Computed values

SrAu2AgZn2 (P-3m1), (10-10) surface, 3.9 Å film by optB88-vdW => surface energy γ 1.18 J/m²
Na<sub>2</sub>Li<sub>2</sub>PbSb<sub>2</sub> (10-11) surface (No. 166), 8.4 Å thick by HISS+SOC (remark: doubtful: it includes the strain energy of another functional's geometry) => surface energy γ 0.45 J/m²